Formula  Space group  Case  Theory  Remark  Result
NixCu1−xWO4 (x = 0.375)  P2/c, monoclinic  substitutionally disordered alloy  r²SCAN+U  -  net magnetic spin moment μ_spin 0.00 μ_B/atom
LiCrP2Se6  C2, monoclinic  -  r²SCAN with spin–orbit coupling  -  Cr orbital moment for magnetization along [0.30 0 1] -0.008 Bohr magnetons; orbital moment μL of Cr for b-axis magnetisation 0.007 Bohr magnetons
Ag6IrF12  R-3, rhombohedral  193Ir Mössbauer spectroscopy  r²SCAN  -  nuclear quadrupole splitting of Ir 2.07 mm/s; principal component of the electric field gradient at the iridium site 13.4 ×10²¹ V/m²; EFG asymmetry (Ir) 0.00
osmium(III) chloride  R-3m, rhombohedral  -  r²SCAN+rVV10  -  principal component of the electric field gradient at the osmium site 22.6 ×10²¹ V/m²; EFG asymmetry (Os) 0.92; size of the Os NMR quadrupolar coupling CQ 469 MHz; highest NQR transition frequency for Os 266 MHz
Ca3BN3  P4/mmm  B vacancy  r²SCAN with HSE06 band edges  -  ZPL (e⁻ capture at q = +1) 0.66 eV; reorganization energy for electron capture by the q = +1 defect 0.75 eV; ⟨ħω⟩ (e⁻ capture, initial q = +1) 78 meV; Huang–Rhys factor (lower bound) for electron capture in the +1 charge state 9.7; classical barrier for nonradiative electron capture in the +1 charge state 0.00 eV
SrGaSbO  P6_3mc, hexagonal  -  r²SCAN with spin–orbit coupling  -  thermopower S (undoped, a direction, 600 K) 36 μV/K
PbVI4  C2/m, monoclinic  -  r²SCAN with spin–orbit coupling  -  MAE/V 0.019 MJ/m³
double perovskite Ba2ScSbO6  -  point defect V_{Sb}  HSE  -  transition level ε(+3/+2) measured from the VBM 0.88 eV; transition level ε(+3/+2) measured down from the CBM 4.46 eV
Ba2BiMgO6  Fm-3m, cubic  -  r²SCAN  -  spin-wave stiffness constant D 876 meV Å²; micromagnetic exchange stiffness 2.4 pJ/m
Cu (111) contact to single-layer Bi2Se3  -  -  r²SCAN+rVV10 with HSE06 band edges  this method failed a lab check: a barrier's change between two contacts, against spectra  Schottky barrier to the conduction band -0.989 eV
Y4IrTe  Pnma, orthorhombic  -  r²SCAN  -  principal component of the electric field gradient at the iridium site 19.9 ×10²¹ V/m²; EFG asymmetry (Ir) 0.18; size of the Ir NMR quadrupolar coupling CQ 393 MHz; highest NQR transition frequency for Ir 197 MHz
cesium hexachloroosmate(IV)  I4/mmm, tetragonal  -  r²SCAN+rVV10  -  principal component of the electric field gradient at the osmium site 38.6 ×10²¹ V/m²; EFG asymmetry (Os) 0.09
La2Mg4RhAu  Amm2, orthorhombic  -  r²SCAN  -  principal component of the electric field gradient at the gold site 28.7 ×10²¹ V/m²; EFG asymmetry (Au) 0.23; size of the Au NMR quadrupolar coupling CQ 380 MHz; highest NQR transition frequency for Au 192 MHz
La4Mg3Co  P4/mmm, tetragonal  -  r²SCAN with spin–orbit coupling  -  MAE/V 0.045 MJ/m³; magnetocrystalline anisotropy energy 0.065 meV per magnetic atom
In0.375Al0.3125Ga0.3125P–Al0.1875Ga0.8125As0.375P0.625 heterointerface on GaAs(001)  -  -  HSE06 with spin–orbit coupling  -  conduction band offset ΔEc (positive if lower in In0.375Al0.3125Ga0.3125P) -0.062 eV
Er/BeTe (001) stack  -  -  r²SCAN  -  interfacial energy γ -1.45 J m-2
InGaAs2  I-42d  -  r²SCAN+rVV10 and r²SCAN  -  hole polaron effective mass 0.41 mₑ
α-PbO  P4/nmm  V on Pb's site  r²SCAN+rVV10 with HSE06 band edges  further charges may be stable  transition level ε(+1/0) measured down from the CBM 0.10 eV
Sr3Fe(CN)3  P-3  -  r²SCAN shifted to the HSE06 gap  -  calculated absorption onset relative to the band gap 0.47 eV; direct absorption onset at α = 10 μm⁻¹ 1.37 eV; direct-transition absorption coefficient α(589 nm) 2.7 per μm; limiting efficiency of a 0.5-micrometre-thick solar cell based on the direct absorption spectrum 17.7 %
VMoFe2  P4/mmm  -  r²SCAN  -  Curie temp. 1010 K; mean-field transition temperature TMF 1260 K; TCW -1220 K; spin wave (SW) bandwidth WSW 614 meV; spin-wave stiffness constant D 1020 meV Å²; micromagnetic exchange stiffness 25 pJ/m
dilead chromate oxide  C2/m, monoclinic  -  r²SCAN  -  polaron mass for electrons 6.3 mₑ
V6AlSn  Pm-3  -  r²SCAN with spin–orbit coupling  -  MAE/V -0.091 MJ/m³; magnetocrystalline anisotropy energy -0.011 meV per magnetic atom
Ni2IrZn8  Cmmm, orthorhombic  -  r²SCAN  -  principal component of the electric field gradient at the iridium site 16.3 ×10²¹ V/m²; EFG asymmetry (Ir) 0.85
melt-quenched amorphous MgCuP (atomic ratio Mg:Cu:P = 56:23:21)  -  -  r²SCAN  a learned potential made the glass; the density missed its lab check  mean coordination by solid-angle shells 10.607; mean bond length by solid-angle shells 2.869 Å